Compound  Space group  Case  Functional  Remark  Result  measured
Al₂BiAs  No. 115  -  SevenNet-l3i5 (machine-learned potential)  -  Hill-averaged shear modulus G_H 15.27 GPa; isotropic Young's modulus in the Voigt–Reuss–Hill (VRH) scheme 41.20 GPa; elastic constant C11 63.16 GPa; elastic constant C12 30.06 GPa; elastic constant C13 38.62 GPa; elastic constant C33 72.25 GPa  -
Ga₂AlN₃  No. 44  +2% axial strain in the [010] direction  r2SCAN  -  hole effective mass m_h* harmonically averaged over directions 0.599 m_e; E_strained − E_unstrained 4.101 meV per atom; axial stress under uniaxial loading (tensile positive) 5.886 GPa  -
YNbO₄  No. 115  10 GPa  r2SCAN  -  dilatation ΔV/V -4.817 %  -
gamma-Ge3N4  Fd-3m  -  PBE  doubtful: it includes the strain energy of another functional's geometry  energy per atom referenced to the P63/m structure 88.48 meV per atom  -
LiScFe₂O₄  No. 123  8 GPa  PBE  -  dilatation ΔV/V -6.428 %  -
Ga4Al3N7  R3m  -  mBJ  -  conduction-band effective mass 0.29 m_e  -
MnNbO₄  No. 13  -  r2SCAN  not the ground state  mean bond length between the Mn site and its 6 nearest neighbours 2.016 angstrom  -
HfSiC₂  No. 186  +0.5% (10-10) biaxial strain  PBEsol  -  average volume per atom 13.1 Å³/atom  -
BiIn₂GaO₆  No. 146  -  MACE-MPA-0 (machine-learned potential)  -  Hill-averaged shear modulus G_H 51.49 GPa; isotropic Young's modulus in the Voigt–Reuss–Hill (VRH) scheme 136.6 GPa; elastic constant C11 232.4 GPa; elastic constant C12 127.0 GPa; elastic constant C13 80.14 GPa; elastic constant C33 170.0 GPa  -
Ga₃PAs₂  No. 44  -  WC  -  hole effective mass m_h* harmonically averaged over directions 0.128 m_e  -
Ru₂AsS  No. 25  with the lattice vectors of Ru₂PS  LDA  -  average nearest-neighbour interatomic distance 2.334 angstrom; mean bond length between the As site and its 6 nearest neighbours 2.585 angstrom  -
rutile (TiO₂)  -  +1% (001) biaxial strain  LDA  without LO-TO splitting  ω_max(Γ) 797 cm-1  unstrained TiO2 (rutile, P42/mnm): highest zone-centre phonon = 826 cm⁻¹ (B2g, highest Raman-active mode)
ordered Cd₀.₅Zn₀.₅S  No. 156  -1.5% (0001) biaxial strain  PBE  -  min. optical phonon freq. at Γ (imag. as negative) 29.53 cm-1  -
KYTiO₄  No. 129  with the lattice vectors of KLaTiO₄  PBEsol  -  calculated band-gap energy 2.08 eV  -
Cs₂Ge₂Cl₃I₃  No. 115  -  PET-OMAD-S (machine-learned potential)  -  enthalpy of formation -1.14 eV/atom  -
Pb3SeTe2  P-3m1  -  AM05  -  enthalpy of formation -0.47 eV/atom  -